crystal & case & method & remark & result \\
\hline
reaction GaBr3(C2H4)⁺(g) → GaBr3⁺(g) + C2H4(g) & - & ωB97M-V//ωB97X-D3(BJ) & not checked against measurements & dissociation energy at 0 K 1.17 eV \\
pristine Mo(110) & Si atom (in SiH3; bonded to 3 H, and to 3 Mo of the surface) of the adsorbed product of the step SiH3(NiPr2) → SiH3* + NiPr2*, adsorbed at an areal density of 0.89/nm² & RPBE ΔSCF on r2SCAN+rVV10 geometries & not checked against measurements; the product may have lower forms & Si 2p3/2 core-level shift (CLS) referenced to Si coordinated by 3 H and N in gas-phase SiH3(NiPr2), aligned to the vacuum level by adding the adsorbate-free surface's work function -2.15 eV \\
arsenic–cesium neutral-atom pair in isolation & lowest unrestricted SCF solution located & scalar-relativistic r2SCAN & spin-contaminated, so the true ground state's may differ & Nα − Nβ at R = 0.45 Å 0.00 \\
rutile modification of TiO2 & (110) film clamped to the lattice of RhO2, space group Cmm2, the ideal rutile cell's axes a ≤ b & DFT (PBEsol) & not checked against measurements; the cell is polar, so this may be a frozen ferroelectric's response; undoped rutile TiO2 comes out much too soft & formal-charge ionic polarization 32.4 μC cm⁻² \\
Ti(N(CH3)2) bound to the mixed N–Ti termination of TiN(100) & - & r2SCAN+rVV10//rev-vdW-DF2 & the same calculation in rev-vdW-DF2 missed its lab check & ΔE_form (ref. Ti(s), CH4(g), NH3(g), H2(g)) 2.21 eV \\
amorphous InGaZnO4 of low density (5.53 g/cm³) & O atom (bonded to 1 In and 2 Zn; 3.62 Å from the defect) at an O vacancy (charge +2; the missing O was bonded to 2 In, 1 Ga and 1 Zn; nearest metals Ga at 2.2 Å, In at 2.3 Å, In at 2.6 Å, Zn at 3.7 Å and Zn at 3.7 Å) & HSE06 on r2SCAN geometries & such values missed their lab check; a learned potential made the glass; includes a lasting rearrangement of the glass & ¹⁷O C_Q 6.69 MHz \\
molecular O2 interstitial defect in amorphous InGaO (In/Ga = 1/1) & at a site beside a void where it rests at charge 0 as a triplet O2 molecule, with O bonded to In at 2.43 Å, and O bonded to In at 2.42 Å, Fermi level at the conduction band minimum, against O2 gas & DFT (r2SCAN) & a learned potential made the glass; not checked against measurements, and a related check on crystals missed; without dispersion; one site in one model & E_form, charge state 0 1.33 eV; E_form, charge state -1 0.71 eV; E_form, charge state -2 0.68 eV \\
MgCp2 adsorbed on bare cubic TaN(100), distorted & coverage 0.65 per nm², intact & r2SCAN+rVV10 & partly dissociated, with a bond stretched by over 18%; the thin slab distorts; the surface is metastable, as it has a lower form & net Bader charge of the adsorbate 0.10 e; work function change upon adsorption -0.14 eV \\